Formula  Symmetry  Theory  Average DOS within approximately ±0.4 eV of the Fermi level [states/eV per atom]  Γ-point frequency of the computational cell's topmost phonon branch [cm^-1]
Zn4Pd3NiAs4  #215  PBEsol  0.322  234.9